Calculated properties

Compound, Symmetry, System, Method, "Shortest Re–P separation, defect charge +2 [angstrom]", Rhenium displacement from the lattice site in the +2 charge state [angstrom], "Shortest Re–P separation, defect charge +1 [angstrom]", Rhenium displacement from the lattice site in the +1 charge state [angstrom], "Shortest Re–P separation, defect charge 0 [angstrom]", Rhenium displacement from the lattice site in the 0 charge state [angstrom]
ordered Ga0.75Al0.25P, "P-43m, no. 215", "Ga-site Re (Re_Ga), ordered phase of the alloy", DFT (r2SCAN), 2.32, 0.02, 2.32, 0.01, 2.31, 0.01